DFT results

HSE06 gives BrI12LiNi6 [R-3] a calculated band gap of 2.02 eV.
HSE06 gives Hf2N4Zr [I-42d] a calculated band gap of 1.77 eV.
HSE06 predicts that Ga8Ti8O27S [P1] has a calculated band gap of 3.67 eV.
HSE06 gives F9In4Ta [P-43m] a calculated band gap of 1.74 eV.
HSE06 gives AgAuInO4Sc [R3m] a calculated band gap of 1.22 eV.
PBE0 predicts that DyNa2O6Re [P21/c] (remark: 4f levels left out) has a calculated band gap of 3.94 eV.
HSE06+D3 predicts that CaCs4Na3SbTe3 [C2/m] has a calculated band gap of 2.26 eV.
G0W0 with spin-orbit coupling gives (C16H17ONSe)(C16H17O2N) [P1] a calculated band gap of 4.68 eV.
r2SCAN gives CdHg5Nb3Ta18Ti3 [Cm] a calculated band gap of 0.00 eV.
r2SCAN+rVV10 gives Se2SiZn [Pnma] a calculated band gap of 1.08 eV.
r2SCAN gives zinc silicon arsenide (ZnSiAs2) [C222] a calculated band gap of 1.29 eV. When ZnSiAs2 (I-42d) is measured, the band gap is 1.74 eV.
HSE06 predicts that CSiTi2 MAX phase has a calculated band gap of 0.00 eV.
HSE06 gives MnMo2O12Sc2 [Pbcn] a calculated band gap of 1.90 eV.
r2SCAN predicts that orthorhombic zinc tantalate has a calculated band gap of 3.61 eV. Experiment gives ZnTa2O6 (Pbcn) a band gap of 4.36 eV.
r2SCAN gives BNaPd6Y [F-43m] a calculated band gap of 0.00 eV.
HSE06+D3 predicts that CdGeN2 [I-42d] has a calculated band gap of 2.18 eV.
r2SCAN+D4 gives GaHfSe3 [R-3] a calculated band gap of 0.91 eV.
HSE06 gives CdRaSiTe4 [Ama2] a calculated band gap of 1.68 eV.
HSE06 predicts that F12H12N3NaSn4 [P1] has a calculated band gap of 4.86 eV.
r2SCAN gives Cu3Ni2Y [P6/mmm] a calculated band gap of 0.00 eV.
r2SCAN+rVV10 predicts that AlHfTe3 [P-3m1] (no spin) has a calculated band gap of 0.00 eV.
HSE06 with spin-orbit coupling predicts that PbSi3C4 [P-43m] has a calculated band gap of 2.77 eV.
HSE06 gives CuLa2LiO2Se2 [P-4m2] a calculated band gap of 3.06 eV.
r2SCAN+rVV10 predicts that ordered K0.5Na0.5NbTe2 [P21/m] has a calculated band gap of 0.00 eV.
HSE06 gives alpha-gallium germanium telluride a calculated band gap of 0.89 eV.
r2SCAN predicts that Cu3Pt4Sb [R-3m] has a calculated band gap of 0.00 eV.
HSE06 predicts that IrPSb [Pbca] has a calculated band gap of 1.35 eV.
DD-r2SCANH with spin-orbit coupling predicts that Cu10Li12Te11 [C2] has a calculated band gap of 2.00 eV.
HSE06 gives BiRuS [P213] a calculated band gap of 0.00 eV.
r2SCAN predicts that La16CuAu23Al7I [P1] has a calculated band gap of 0.00 eV.
HSE06 predicts that PbSn7Te8 [R3m] has a calculated band gap of 0.44 eV.
HSE06 gives BaLa2O4 [Pnma] a calculated band gap of 4.51 eV.